Compound	Symmetry	Case	Theory	Remark	Result
NiAl	Pm-3m	free-standing 0.47 nm diameter [110] nanowire, 6 atoms per repeat, as Al3Ni3, 300 K, current along the wire	r²SCAN	not checked against measurements; magnetic here, unlike the bulk, perhaps spuriously; functionals differ widely on its moments; its moments gain little, and may vanish with more k-points	ballistic conductance G with a rigid -0.2 eV shift of the Fermi level 3.07 G₀; ballistic conductance G with a rigid -0.1 eV shift of the Fermi level 3.34 G₀; ballistic conductance G with a rigid +0.1 eV shift of the Fermi level 3.22 G₀; ballistic conductance G with a rigid +0.2 eV shift of the Fermi level 3.77 G₀
Ag	Fm-3m	free-standing 0.98 nm diameter [111] nanowire, 31 atoms per repeat, 300 K, current along the wire	RPBE on rescaled r²SCAN geometries	not checked against measurements	ballistic conductance G_b 4.82 G₀; specific ballistic conductance G_b/A 0.471 ×10¹⁵ S/m²; conductance per unit cross section relative to bulk in the ballistic limit 0.570; σ/σ_bulk (same constant τ) 0.326
Co	P63/mmc	free-standing 0.56 nm diameter [10-10] nanowire, 10 atoms per repeat, 300 K, current along the wire	RPBE on rescaled PBEsol geometries	not checked against measurements; a lower magnetic state may have been missed	ballistic conductance G with a rigid -0.2 eV shift of the Fermi level 2.94 G₀; ballistic conductance G with a rigid -0.1 eV shift of the Fermi level 3.81 G₀; ballistic conductance G with a rigid +0.1 eV shift of the Fermi level 4.69 G₀; ballistic conductance G with a rigid +0.2 eV shift of the Fermi level 4.42 G₀
Mo	Im-3m	free-standing 0.6 nm diameter [110] nanowire, 8 atoms per repeat, 300 K, current along the wire	PBEsol + non-self-consistent spin-orbit coupling on rescaled r²SCAN geometries	not checked against measurements; functionals differ widely on its moments; the k-mesh may miscount a channel	ballistic conductance G with a rigid -0.2 eV shift of the Fermi level 3.89 G₀; ballistic conductance G with a rigid -0.1 eV shift of the Fermi level 3.94 G₀; ballistic conductance G with a rigid +0.1 eV shift of the Fermi level 2.73 G₀; ballistic conductance G with a rigid +0.2 eV shift of the Fermi level 1.63 G₀